Calculated properties

r2SCAN+rVV10 predicts that the 193Ir Mössbauer spectrum of CdCl$_{6}$Ir in C2, no. 5 has an Ir isomer shift δ (vs. Ir metal) of -1.11 mm/s.

DFT (r2SCAN) predicts that La$_{2}$P$_{4}$Si in P2$_{1}$/m, no. 11 has a ΔE$_{f}$ of -1.0 eV/atom.

r2SCAN+rVV10 gives BiCa$_{4}$I$_{2}$Sb in P2/m, no. 10 a ΔE$_{f}$ of -1.4 eV/atom.

DFT (r2SCAN) gives the 193Ir Mössbauer spectrum of Ir$_{3}$RhTi$_{4}$ in I4/mmm, no. 139 a ⟨δ⟩ relative to Ir metal of 1.44 mm/s.

DFT (r2SCAN) gives O$_{7}$Si$_{2}$TcYb in C2, no. 5 a mean atoms-in-molecules (AIM) basin volume for Yb of 13.5 Å3, a mean atoms-in-molecules (AIM) basin volume for Tc of 12.0 Å3, a mean atoms-in-molecules (AIM) basin volume for Si of 2.8 Å3 and a mean atoms-in-molecules (AIM) basin volume for O of 14.2 Å3.

r2SCAN+rVV10 gives CsPSe$_{3}$Te in C2/m, no. 12 a calculated E$_{g}$^dir of 0.68 eV and a calculated E$_{g}$^SOC of 0.28 eV.

DFT (r2SCAN) gives B33 PdZr a bulk modulus B of 147 GPa.

DFT (r2SCAN) predicts that CaFeNiP$_{2}$ in I$\bar{4}$m2, no. 119 has a Fe 3d orbital occupancy per atom of 6.9, a centroid of the occupied Fe 3d PDOS (E$_{F}$ = 0) of -2.69 eV, a Ni 3d orbital occupancy per atom of 8.9, a centroid of the occupied Ni 3d PDOS (E$_{F}$ = 0) of -2.54 eV, a P 3p orbital occupancy per atom of 4.0 and a centroid of the occupied P 3p PDOS (E$_{F}$ = 0) of -4.66 eV.

hybrid DFT (HSE06) predicts that TlP2IO8 in C2/m has a calculated E$_{g}$^dir of 3.61 eV, a calculated E$_{g}$^SOC of 3.25 eV and a calculated direct band gap with SOC of 3.27 eV.

r2SCAN+rVV10 shifted to the HSE06 gap predicts that FGaO in Pmmn, no. 59 has a direct absorption onset at α = 1 μm⁻¹ of 5.17 eV, a calculated offset of the absorption onset above the band gap of 0.09 eV, a direct absorption onset at α = 10 μm⁻¹ of 6.58 eV, a linear absorption coefficient (direct transitions, 589 nm) of 0.00 per μm and an ideal solar cell efficiency η (thickness L = 0.5 μm, direct absorption) of 0.0 %.

r2SCAN shifted to the HSE06 gap predicts that F$_{6}$Li$_{2}$Ru in P4$_{2}$/mnm, no. 136 has a refractive index n (λ → ∞) of 1.62, a high-frequency dielectric constant ε$_{∞}$ of 2.64, a 589 nm refractive index of 1.65, a Δn (long-wavelength limit) of 0.034, an optical birefringence at 589 nm of 0.036 and a direct absorption onset at α = 1 μm⁻¹ of 3.54 eV.

r2SCAN+U gives monoclinic AtBaNiO6 in C2, monoclinic a CBM effective mass of 3.30 mₑ.

r2SCAN+U predicts that B$_{2}$Ni$_{3}$O$_{8}$Pt in C2/m, no. 12 has a splitting between the top valence band and the next same-spin band of 0.00 eV.

hybrid DFT (HSE06) predicts that SrMn(AsO4)2 in C2/m has a calculated E$_{g}$^dir of 3.52 eV.

DFT (r2SCAN) gives CoCsIO$_{6}$ in P312, no. 149 an O 2p orbital occupancy per atom of 4.9 and an occupied O 2p band centre relative to the VBM of -2.95 eV.

r2SCAN+U gives EuMnO$_{3}$Rb in Cmcm, no. 63 a Rb 4p orbital occupancy per atom of 5.9, an occupied Rb 4p band centre relative to the VBM of -11.55 eV, a Eu 5d orbital occupancy per atom of 1.2, an occupied Eu 5d band centre relative to the VBM of -3.59 eV, a Eu 4f orbital occupancy per atom of 6.4 and an occupied Eu 4f band centre relative to the VBM of -1.02 eV.

r2SCAN+rVV10 predicts that AgCl$_{6}$TcTl in P$\bar{3}$1c, no. 163 has a CBM effective mass of 5.20 mₑ.

DFT (r2SCAN) predicts that Ag$_{6}$AlZn in P$\bar{6}$m2, no. 187 has a ρλ product along the least favorable axis of 12.8 ×10⁻¹⁶ Ω m².

DFT (r2SCAN) gives CuLa$_{2}$S$_{6}$Sb in P2$_{1}$/c, no. 14 a centroid of the occupied Sb 5s PDOS (E$_{F}$ = 0) of -10.22 eV, a Sb 5p orbital occupancy per atom of 2.4, a S 3p orbital occupancy per atom of 4.7 and a centroid of the occupied S 3p PDOS (E$_{F}$ = 0) of -2.79 eV.

DFT (r2SCAN) gives LaMgPt2Zn2 in P-3m1 a principal component of the electric field gradient at the lanthanum site of -7.57 ×10²¹ V/m², a lanthanum electric field gradient (EFG) asymmetry parameter of 0.00, a La quadrupolar coupling magnitude of 37.7 MHz, a maximum lanthanum nuclear quadrupole resonance (NQR) frequency of 8.08 MHz, a principal component of the electric field gradient at the magnesium site of 0.76 ×10²¹ V/m² and a magnesium electric field gradient (EFG) asymmetry parameter of 0.00.

r2SCAN+rVV10 predicts that K2ZnSnTe4 in I-42m has an atomic volume of 33 Å³/atom.

DFT (r2SCAN) predicts that monoclinic AlBi3Mo2O12 in C2/c, monoclinic has a CBM effective mass of 4.70 mₑ.

r2SCAN+rVV10 predicts that AsSb$_{2}$TeY$_{4}$ in P2/m, no. 10 has a hyperbolic bandwidth of 0.00 eV and a mean interband ε″ (800–2500 nm) of 2.6.

r2SCAN+U+rVV10 predicts that AuBr$_{8}$Fe$_{2}$ in C2/m, no. 12 has a magnetic moment per atom of 0.0 Bohr magnetons per atom.

r2SCAN+rVV10 gives AsF$_{11}$HNSXe in P$\bar{1}$, no. 2 a d$_{NN}$(N–H) of 1.03 Å, a d$_{NN}$(S–F) of 1.57 Å, a d$_{NN}$(As–F) of 1.72 Å and a d$_{NN}$(N–Xe) of 2.07 Å.

DFT (r2SCAN) gives Zr4NbPd3 in P4/mmm a magnetic moment per atom of 0.0 Bohr magnetons per atom.

r2SCAN+rVV10 gives CaHf$_{3}$Se$_{8}$Ti in R$\bar{3}$m, no. 166 a DOS(E$_{F}$) (with SOC) of 0.22 per eV per atom.

r2SCAN+rVV10 predicts that ordered Hg$_{0.5}$Cd$_{0.5}$Te in R3m, no. 160 has a Pugh's ductility index (B/G) of 3.20, a longitudinal wave speed c$_{L}$ of 2.99 km s⁻¹, a speed of sound (transverse waves) of 1.40 km s⁻¹, a Debye sound velocity v$_{D}$ of 1.58 km s⁻¹, a Debye temperature θ$_{D}$ of 144 K and a κ$_{min}$ of 0.30 W/(m·K).

r2SCAN+rVV10 gives AlSe$_{2}$Te$_{3}$Y$_{6}$ in C2/m, no. 12 a real part of the dielectric function at 633 nm of 0.63 and an imaginary part of the dielectric function at 633 nm of 7.6.

DFT (r2SCAN) predicts that GaO$_{12}$P$_{4}$Tl in C2/m, no. 12 has a Tl 6s orbital occupancy per atom of 1.9, an occupied Tl 6s band centre relative to the VBM of -1.39 eV, a Tl 6p orbital occupancy per atom of 0.4, an occupied Tl 6p band centre relative to the VBM of -3.09 eV, a Ga 4s orbital occupancy per atom of 0.5 and an occupied Ga 4s band centre relative to the VBM of -8.13 eV.

DFT (r2SCAN) gives PdS in P4$_{2}$/mmc, no. 131 a Pugh's ductility index (B/G) of 5.19, a longitudinal wave speed c$_{L}$ of 4.78 km s⁻¹, a speed of sound (transverse waves) of 1.87 km s⁻¹, a Debye sound velocity v$_{D}$ of 2.12 km s⁻¹, a Debye temperature θ$_{D}$ of 237 K and a κ$_{min}$ of 0.67 W/(m·K).

DFT (r2SCAN) predicts that In$_{6}$LaMg in P4/mmm, no. 123 has a G-modulus of 8.7 GPa, an E of 24.8 GPa, a ν of 0.42, a ρ of 6.84 g cm⁻³, a hydrostatic bulk modulus of 48.9 GPa and a universal elastic anisotropy (A$_{U}$) of 4.6.